Computed values

Task: estimate the r2SCAN meta-GGA result for monoclinic K₂SnZn₂Te₄ in C2/m (remark: doubtful).
Answer: effective mass of electrons 0.39 m_e

Q: What does WC give for rhombohedral TlPbTeI in R3m (remark: doubtful)?
A: The effective mass of electrons is 0.26 m_e.

Q: What does r2SCAN+D3(BJ)-ATM give for orthorhombic ordered Rb₀.₅Li₀.₅I in Immm?
A: The effective mass of electrons is 0.35 m_e.

Task: estimate the DFT (PBEsol) result for triclinic ordered Al₁.₅Ga₀.₅Te₃ in P1.
Answer: effective mass of electrons 0.30 m_e

Q: What does OFR2 give for Cd2HgZnSe2S2 in Pmm2?
A: The effective mass of electrons is 0.07 m_e.

Task: estimate the DFT (PBEsol) result for Li2AgBiF6 in R3.
Answer: effective mass of electrons 0.86 m_e

Q: What does r2SCAN meta-GGA give for tetragonal ordered In₀.₂Ga₀.₄Al₀.₄As in I4̄m2?
A: The effective mass of electrons is 0.08 m_e.

Q: What does DFT (PBEsol) give for monoclinic Mg₂Ge₂PBiAs₂ in C2?
A: The effective mass of electrons is 0.05 m_e.

Task: estimate the MS0 result for tetragonal BeHgGe₂P₄ in I4̄ (remark: doubtful).
Answer: effective mass of electrons 0.30 m_e

Q: What does HSE06 hybrid DFT give for tetragonal Cs₄RbCuO₂Se in P4/mmm?
A: The effective mass of electrons is 0.49 m_e.

Task: estimate the HSE06 hybrid DFT result for trigonal NaIrS₂ in P3̄m1.
Answer: effective mass of electrons 0.39 m_e

Q: What does LMBJ give for monoclinic Cd₄MgHgSe₅Te in Cm?
A: The effective mass of electrons is 0.17 m_e.

Task: estimate the r2SCAN meta-GGA result for trigonal PbCd₂Se₃ in P3m1.
Answer: effective mass of electrons 0.24 m_e

Task: estimate the WC result for monoclinic Sr₂CaSnSe₄ in P2/m (remark: doubtful).
Answer: effective mass of electrons 0.41 m_e

Q: What does DFT (PBEsol) give for tetragonal RbKPdH₂ in I4mm?
A: The effective mass of electrons is 0.31 m_e.

Q: What does r2SCAN meta-GGA give for ZrSnPtS6 in P3m1?
A: The effective mass of electrons is 0.59 m_e.

Q: What does DFT (PBEsol) give for tetragonal NaLiAg₂HfS₄ in P4̄2m?
A: The effective mass of electrons is 0.45 m_e.

Task: estimate the DFT-LDA result for orthorhombic CaPbHf₂O₆ in Imm2.
Answer: effective mass of electrons 0.52 m_e

Q: What does r2SCAN meta-GGA give for monoclinic ordered BeCdSe₁.₅Te₀.₅ in Pm?
A: The effective mass of electrons is 0.16 m_e.

Q: What does GAM give for tetragonal ordered AlP₀.₂₅As₀.₅Sb₀.₂₅ in P4̄2m?
A: The effective mass of electrons is 0.18 m_e.

Q: What does MS0 give for cubic Rb₂CsIrO₆ in Fm3̄m?
A: The effective mass of electrons is 1.37 m_e.

Q: What does mBJ give for rhombohedral CdLuAsS in R3m?
A: The effective mass of electrons is 0.29 m_e.

Task: estimate the DFT-LDA result for tetragonal CsRbCdZrO₄ in I4̄.
Answer: effective mass of electrons 0.50 m_e

Task: estimate the GAM result for monoclinic TiSe₂I₂ in C2/m.
Answer: effective mass of electrons 1.29 m_e